Simulation summary

| crystal | symmetry | functional | result | expt. |
|---|---|---|---|---|
| manganotantalite (MnO6Ta2) | - | r2SCAN+U | calculated least direct gap 3.20 eV; calculated band gap with spin-orbit coupling 3.18 eV | - |
| strontium calcium fluoride SrCaF4 | R-3m | r²SCAN | calculated least direct gap 7.82 eV | - |
| O6Se2Te | P21/c | r²SCAN | calculated least direct gap 2.31 eV; calculated band gap with spin-orbit coupling 2.06 eV | - |
| TlSe-type InSe2Tl | - | r2SCAN+rVV10 | calculated least direct gap 0.92 eV; calculated band gap with spin-orbit coupling 0.70 eV | smallest direct gap = 1.36 eV (TlSe type, single crystal, forbidden direct transition fit, optical absorption), band gap = 1.22 eV (single crystal, 300 K, indirect) |